* single He atom on a freestanding 1H-MoSe2 monolayer with one Se vacancy in the top surface: RPBE-D3(0) on r2SCAN+rVV10 geometries (remark: r2SCAN+rVV10 missed its lab check on the few such cases measured; partly strain, at r2SCAN+rVV10's lattice constant) potential energy at the permeation saddle point relative to infinite gas–sheet separation 4.71 eV, penetration barrier from the upper-side physisorption minimum 4.74 eV
* one HF molecule on free-standing monolayer 1H-MoS2 with a through-sheet S divacancy formed by the nearest top and bottom S vacancies: r2SCAN+rVV10 (remark: r2SCAN+rVV10 missed its lab check on the few such cases measured; one such state, which may not be the lowest) ΔE for dissociative chemisorption from the free gas -1.53 eV
* one He atom on free-standing graphene with a divacancy whose 4 rim atoms each carry one H: r2SCAN+rVV10 (remark: r2SCAN+rVV10 missed its lab check on the few such cases measured) potential energy at the permeation saddle point relative to infinite gas–sheet separation 1.95 eV, E(physisorbed system) − E(clean surface) − E(free adsorbate) -0.019 eV, energy barrier Eb for crossing the membrane from the physisorption well 1.97 eV
* one Ar atom on free-standing graphene with a trivacancy: rev-vdW-DF2 on r2SCAN+rVV10 geometries (remark: r2SCAN+rVV10 missed its lab check on the few such cases measured; partly strain, at r2SCAN+rVV10's lattice constant) potential energy at the permeation saddle point relative to infinite gas–sheet separation 4.62 eV
* one N2 molecule on free-standing graphene with a divacancy: rev-vdW-DF2 on r2SCAN+rVV10 geometries (remark: r2SCAN+rVV10 missed its lab check on the few such cases measured; bonds of the sheet break open; the gas bonds to the opening on its way, and may stay there; the molecule splits and forms again on the way; the molecule can also react with the sheet; partly strain, at r2SCAN+rVV10's lattice constant) potential energy at the permeation saddle point relative to infinite gas–sheet separation 3.03 eV, energy barrier Eb for crossing the membrane from the physisorption well 3.15 eV